DFT results

Within r2SCAN meta-GGA, bcc beryllium is found to have a reflectivity at 450 nm of 43 %, a reflectivity at 550 nm of 39 %, a reflectivity at 633 nm of 42 % and a reflectivity at 650 nm of 44 %.
orthorhombic NiRh2 intermetallic (Immm, orthorhombic) was studied in r2SCAN meta-GGA, where its reflectivity at 450 nm equals 71 %, its reflectivity at 550 nm equals 76 %, its reflectivity at 633 nm equals 78 % and its reflectivity at 650 nm equals 78 %.
tetragonal Y5Ru4Pd intermetallic (P4/mmm, tetragonal) was studied in r2SCAN meta-GGA, where its reflectivity at 450 nm equals 40 %, its reflectivity at 550 nm equals 43 %, its reflectivity at 633 nm equals 54 % and its reflectivity at 650 nm equals 55 %.
tetragonal rhodium zinc boride Rh18Zn11B8 (P4/mbm, tetragonal) was studied in r2SCAN meta-GGA, where its reflectivity at 450 nm equals 47 %, its reflectivity at 550 nm equals 49 %, its reflectivity at 633 nm equals 51 % and its reflectivity at 650 nm equals 52 %.
Within r2SCAN meta-GGA, NbNi3Pd2 (Cmmm) is found to have a reflectivity at 450 nm of 64 %, a reflectivity at 550 nm of 65 %, a reflectivity at 633 nm of 63 % and a reflectivity at 650 nm of 63 %.
tetragonal molybdenum boride Mo3B2 (P4/mbm, tetragonal) was studied in r2SCAN meta-GGA, where its reflectivity at 450 nm equals 50 %, its reflectivity at 550 nm equals 58 %, its reflectivity at 633 nm equals 64 % and its reflectivity at 650 nm equals 65 %.
Within r2SCAN meta-GGA, monoclinic strontium silver gallium nitride Sr2AgGaN (P2_1/m, monoclinic) is found to have a reflectivity at 450 nm of 32 %, a reflectivity at 550 nm of 38 %, a reflectivity at 633 nm of 45 % and a reflectivity at 650 nm of 45 %.
Within r2SCAN+rVV10, monoclinic lanthanum yttrium scandium telluride La3Y2ScTe6 (C2/m, monoclinic) is found to have a reflectivity at 450 nm of 13 %, a reflectivity at 550 nm of 18 %, a reflectivity at 633 nm of 33 % and a reflectivity at 650 nm of 35 %.
NaCl-type scandium monoantimonide was studied in r2SCAN+rVV10, where its reflectivity at 450 nm equals 44 %, its reflectivity at 550 nm equals 44 %, its reflectivity at 633 nm equals 45 % and its reflectivity at 650 nm equals 45 %.
Within r2SCAN meta-GGA, orthorhombic InGaSn intermetallic (Fmmm, orthorhombic) is found to have a reflectivity at 450 nm of 88 %, a reflectivity at 550 nm of 87 %, a reflectivity at 633 nm of 87 % and a reflectivity at 650 nm of 87 %.
Within r2SCAN meta-GGA, Y2Ir2In3 (C2/m) is found to have a reflectivity at 450 nm of 46 %, a reflectivity at 550 nm of 44 %, a reflectivity at 633 nm of 46 % and a reflectivity at 650 nm of 47 %.
Within r2SCAN meta-GGA, Y2Pd5In (I4mm) is found to have a reflectivity at 450 nm of 51 %, a reflectivity at 550 nm of 49 %, a reflectivity at 633 nm of 51 % and a reflectivity at 650 nm of 53 %.
Within r2SCAN meta-GGA, CrCoRh2 (Pmmm) is found to have a reflectivity at 450 nm of 63 %, a reflectivity at 550 nm of 63 %, a reflectivity at 633 nm of 66 % and a reflectivity at 650 nm of 67 %.
monoclinic Ta6NbW2 intermetallic (C2/m, monoclinic) was studied in r2SCAN meta-GGA, where its reflectivity at 450 nm equals 49 %, its reflectivity at 550 nm equals 49 %, its reflectivity at 633 nm equals 51 % and its reflectivity at 650 nm equals 51 %.
hexagonal LiNiGa intermetallic (P6_3/mmc, hexagonal) was studied in r2SCAN meta-GGA, where its reflectivity at 450 nm equals 46 %, its reflectivity at 550 nm equals 56 %, its reflectivity at 633 nm equals 66 % and its reflectivity at 650 nm equals 68 %.
Within r2SCAN meta-GGA, cubic YMgRh4 intermetallic (F-43m, cubic) is found to have a reflectivity at 450 nm of 66 %, a reflectivity at 550 nm of 65 %, a reflectivity at 633 nm of 68 % and a reflectivity at 650 nm of 68 %.